Calculated properties

compound & case & theory & remark & result \\
\hline
decomposition of surface-bound MoOF3 to surface-bound MoOF2 and F on Mo(110) with 10.7 coadsorbed O atoms per nm² & 1.12 nm² of surface per periodic cell & harmonic transition-state theory on r²SCAN+rVV10//rev-vdW-DF2 & the same calculation in rev-vdW-DF2 missed its lab check on clean surfaces' barriers; the layer rearranges into a higher form than its reference, and a lower one may exist; an adsorbed state may be short-lived; the layer has a lower arrangement that the search missed & log10(k_rev/s⁻¹) at 300 °C, per site at unit coverages 3.9 \\
reaction Ti(cyclo[CCHCHCHCH])Cl3* → TiCl3* + cyclo[CCHCHCHCH]* on Si-terminated C54-TiSi2(111) & - & harmonic transition-state theory on optB88-vdW//rev-vdW-DF2 & the same calculation in rev-vdW-DF2 missed its lab check on barriers; the surface itself rearranges & log10(k_rev/s⁻¹) at 300 °C, per site at unit coverages 6.2 \\
elementary step *SiI3N(C(CH3)(NCH3))(CH3) → *SiI2N(C(CH3)(NCH3))(CH3) + *I over CoSi2(111) (Si-terminated) & - & harmonic transition-state theory on rev-vdW-DF2 & this method missed its lab check on barriers & log10(k_rev/s⁻¹) at 300 °C, per site at unit coverages -8.4; base-10 logarithm of the reactive sticking coefficient at 300 °C -3.4 \\
the reaction Mo(PF3)5* → Mo(PF3)4* + PF3* on Si-terminated tetragonal MoSi2(112) & - & harmonic transition-state theory on RPBE//rev-vdW-DF2 & the surface itself rearranges & log10(k_rev/s⁻¹) at 300 °C, per site at unit coverages 9.5 \\
the reaction AlI* → Al* + I* on Al-terminated Al3Ta(110) & - & harmonic transition-state theory on RPBE//rev-vdW-DF2 & the saddle has no imaginary mode on a rigid slab & log10(k_rev/s⁻¹) at 300 °C, per site at unit coverages 8.1; base-10 logarithm of the reactive sticking coefficient at 300 °C 0.0 \\
dissociation step Mo(NH3)F(ad) → MoF(ad) + NH3(ad) on β-Mo2N(001) with mixed Mo/N termination & - & harmonic transition-state theory on r²SCAN+rVV10//rev-vdW-DF2 & the same calculation in rev-vdW-DF2 missed its lab check on barriers; the program warned about an electronic state & log10(k_rev/s⁻¹) at 300 °C, per site at unit coverages 6.9 \\
bond-breaking step NH3* → NH2* + hydrogen adatom on ruthenium (0001) with a preadsorbed NH density of 5.9 nm⁻² & 1.02 nm² of surface per periodic cell & harmonic transition-state theory on rev-vdW-DF2 & this method missed its lab check on clean surfaces' barriers; the layer rearranges into a lower form than its reference & log10(k_rev/s⁻¹) at 300 °C, per site at unit coverages 2.5 \\
the reaction Rh(cyclo[C(CH2)CHCHCHCH])(chd)* → Rh(chd)* + cyclo[C(CH2)CHCHCHCH]* on Rh(211) & chd: 1,3-cyclohexadiene & harmonic transition-state theory on RPBE//rev-vdW-DF2 & no saddle, as the path falls straight to the products & log10(k_rev/s⁻¹) at 300 °C, per site at unit coverages 5.7 \\
the reaction SiF2(CH3)2* → SiF2CH3* + CH3* on W(110) & - & harmonic transition-state theory on RPBE//rev-vdW-DF2 & the saddle is mainly another motion than the bond's breaking & log10(k_rev/s⁻¹) at 300 °C, per site at unit coverages -3.0; base-10 logarithm of the reactive sticking coefficient at 300 °C -16.6 \\
surface reaction TiCl4* + AlCl3* → AlCl4* + TiCl3* on the Al-terminated γ-TiAl(110) surface & - & harmonic transition-state theory on r²SCAN+rVV10//rev-vdW-DF2 & the same calculation in rev-vdW-DF2 missed its lab check on barriers; the energy of spin polarization is rev-vdW-DF2's; close to its periodic image, so may depend on the cell's size; the slab's lower magnetic state isn't used & log10(k_rev/s⁻¹) at 300 °C, per site at unit coverages 10.3 \\
reaction Ti(cyclo[CCHCHCHCH])(CH3)2(Cp)* → Ti(CH3)2(Cp)* + cyclo[CCHCHCHCH]* on N/Ti-terminated TiN(100) & - & harmonic transition-state theory on RPBE//rev-vdW-DF2 & a lower minimum than the products' lies just after the saddle; only an estimate, as no saddle converged & log10(k_rev/s⁻¹) at 300 °C, per site at unit coverages 9.0 \\
the reaction SiFI* → SiI* + F* on Ni/Si-terminated NiSi(111) & - & harmonic transition-state theory on r²SCAN+rVV10//rev-vdW-DF2 & the same calculation in rev-vdW-DF2 missed its lab check on barriers & log10(k_rev/s⁻¹) at 300 °C, per site at unit coverages -3.8 \\
splitting of chemisorbed WO2Cl2 into adsorbed WOCl2 and an oxygen adatom on Si-terminated WSi2(112) with the tetragonal structure & - & harmonic transition-state theory on r²SCAN+rVV10//rev-vdW-DF2 & the same calculation in rev-vdW-DF2 missed its lab check on barriers; the surface itself rearranges; an earlier saddle may be higher; it probably has a faster way to split & log10(k_rev/s⁻¹) at 300 °C, per site at unit coverages 2.1 \\
SiH3OC(CH3)(CHC(CH3)(O))(ads) → acac(ads) + SiH3(ads) on CoSi(100) (Co/Si-terminated) & acac: acetylacetonate & harmonic transition-state theory on optB88-vdW//rev-vdW-DF2 & the same calculation in rev-vdW-DF2 missed its lab check on barriers; it probably has a faster way to split & log10(k_rev/s⁻¹) at 300 °C, per site at unit coverages 4.6; base-10 logarithm of the reactive sticking coefficient at 300 °C 0.0 \\
Rh(C2H5)F5(ads) → Rh(C2H4)F5(ads) + H(ads) on RhAl(110) with mixed Al/Rh termination & - & harmonic transition-state theory on RPBE//rev-vdW-DF2 & only an estimate, as no saddle converged; a reactant or product has no intact minimum & log10(k_rev/s⁻¹) at 300 °C, per site at unit coverages 1.6 \\
C2H5* dissociation to C2H4* + H* over O-precovered (10.9 nm⁻²), Al-terminated θ-CuAl2(001) & 1.46 nm² of surface per periodic cell & harmonic transition-state theory on rev-vdW-DF2 & this method missed its lab check on clean surfaces' barriers; the surface itself rearranges; the layer rearranges into a higher form than its reference, and a lower one may exist; the layer has a lower arrangement that the search missed; may include a further rebuilding of the surface & log10(k_rev/s⁻¹) at 300 °C, per site at unit coverages 8.4 \\
reaction Al(C2H5)(EtCp)* → Al(EtCp)* + C2H5* on Al/Co-terminated CoAl(110) & - & harmonic transition-state theory on RPBE//rev-vdW-DF2 & - & log10(k_rev/s⁻¹) at 300 °C, per site at unit coverages -5.0 \\
surface reaction Si2H6_ads + Cl_ads → SiH3SiH2_ads + HCl_ads on Si-terminated TaSi2(10-12) & - & harmonic transition-state theory on r²SCAN+rVV10//rev-vdW-DF2 & the same calculation in rev-vdW-DF2 missed its lab check on barriers; a lower path, on which other bonds change too, may exist & log10(k_rev/s⁻¹) at 300 °C, per site at unit coverages 1.5 \\
reaction OH* → H* + O* on Al-terminated RuAl(100) precovered with 20.5 O per nm² & 1.07 nm² of surface per periodic cell & harmonic transition-state theory on r²SCAN+rVV10//rev-vdW-DF2 & the same calculation in rev-vdW-DF2 missed its lab check on clean surfaces' barriers; the surface itself rearranges; an adsorbed state may be short-lived; the layer has a lower arrangement that the search missed; the barrier may be too high, as the path starts above the reactants' lowest state; the saddle has no imaginary mode on a rigid slab; may include a further rebuilding of the surface & log10(k_rev/s⁻¹) at 300 °C, per site at unit coverages -6.7 \\
C2H4* dissociation to CH2CH* and H* on the Al/Sc-terminated Al3Sc(111) surface at a preadsorbed N coverage of 13.8 nm⁻² & 1.16 nm² of surface per periodic cell & harmonic transition-state theory on rev-vdW-DF2 & this method missed its lab check on clean surfaces' barriers; the surface itself rearranges; the layer rearranges into a higher form than its reference, and a lower one may exist; the layer rearranges into a lower form than its reference; the layer has a lower arrangement that the search missed; the barrier may be too high, as the path starts above the reactants' lowest state; counts from the reactant's rearranged layer; the top may be too high, as its layer is in a higher form than the reactant's; the layer is metastable & log10(k_rev/s⁻¹) at 300 °C, per site at unit coverages -6.7 \\
elementary step *NbI → *Nb + *I on the Si-terminated (10-12) surface of NbSi2 & - & harmonic transition-state theory on r²SCAN+rVV10//rev-vdW-DF2 & the same calculation in rev-vdW-DF2 missed its lab check on barriers; the surface itself rearranges & log10(k_rev/s⁻¹) at 300 °C, per site at unit coverages 9.2 \\
surface reaction CH3F_ads → CH3_ads + F_ads on single-crystal Ir(111) & - & harmonic transition-state theory on RPBE//rev-vdW-DF2 & only an estimate, as no saddle converged & log10(k_rev/s⁻¹) at 300 °C, per site at unit coverages -0.4; base-10 logarithm of the reactive sticking coefficient at 300 °C -15.1 \\